DFT results

crystal  symmetry  method  remark  result
ordered Ca2NBr0.5I0.5  R-3m  GGA-PBEsol  -  lowest optical phonon frequency at Γ (imaginary shown as negative) 57.56 cm⁻¹; average ε_∞ 5.463; static refractive index n(0) averaged over directions 2.337; optical birefringence (extraordinary minus ordinary) -0.025
Cs2AuInH6  Cm  GGA-PBEsol  without LO-TO splitting  highest-frequency Γ mode without LO–TO splitting 2040 cm⁻¹